Calculated properties

According to AM05, AuSn2Sb [R-3m] (+3% biaxial strain in the (0001) plane) has a mean density of states in a window of roughly ±0.2 eV centred on E_F of 0.452 states/eV per atom, a mean magnitude of the group velocity on the Fermi surface of 9.203 10⁵ m/s, a strain energy E_s of 5.278 meV/atom and a mean in-plane normal stress in the tension-positive convention of 1.310 GPa.